Simulation summary

We ran PBEsol+U on Ba4CrCuF12 (C2/m, No. 12) and found that its magnetic moment is 0.2 μB/atom.
When EuZn2Ga2 (P4/nmm) is calculated with GGA-PBEsol, the magnetic moment is 1.4 μB/atom.
We ran GGA-PBEsol on a (100)-oriented surface of EuZn2Sn2 (P4/nmm, No. 129) (t_film = 4.5 Å) and found that its magnetic moment is 1.4 μB/atom.
We ran HSE on Ba2TbSbO6 (Fm-3m, No. 225) and found that its magnetic moment is 0.6 μB/atom.
We ran HSE12s on HfZrIrCo (F-43m, No. 216) (remark: not the ground state) and found that its magnetic moment is 0.5 μB/atom.
We ran HISS on a two-dimensional (2D) nanosheet of Cr2Te2BrI (Pmm2, No. 25) (1 layer thick) and found that its magnetic moment is 1.0 μB/atom.
When a (111)-oriented surface of L12 CrPt3 (t_film = 6.7 Å) is calculated with GGA-PBEsol, the magnetic moment is 0.7 μB/atom.
When RbTlLiMnH6 (P3m1, No. 156) is calculated with r²SCAN, the magnetic moment is 0.2 μB/atom.
When the (100) surface of Ru2Ir3Co2 (C2/m) (4.3 Å film) is calculated with vdW-DF2, the magnetic moment is 0.6 μB/atom.
When a (10-10)-oriented surface of CsVI3 (P63/mmc, No. 194) (t_film = 6.9 Å) is calculated with PBEsol+U (remark: not the ground state), the magnetic moment is 0.6 μB/atom.
We ran r²SCAN on the (001) surface of IrCo (I41/amd) (9.3 Å film) and found that its magnetic moment is 1.1 μB/atom.
We ran GGA-PBEsol on a sheet of HfVSe3Te (Cm) (1 layer) and found that its magnetic moment is 0.2 μB/atom.
We ran GGA-PBEsol on Mn2ZnC (P63/mmc, No. 194) and found that its magnetic moment is 0.9 μB/atom.
When the (100) surface of Ni3Fe (P4/nmm) (7.3 Å film) is calculated with r²SCAN, the magnetic moment is 1.3 μB/atom.
When a (110)-oriented surface of Ti4FeZn (P4/mmm, No. 123) (t_film = 8.3 Å) is calculated with GGA-PBEsol, the magnetic moment is 0.1 μB/atom.
We ran optPBE-vdW on a (101)-oriented surface of MoFe4 (I4/m, No. 87) (t_film = 7.9 Å) (remark: doubtful) and found that its magnetic moment is 1.8 μB/atom.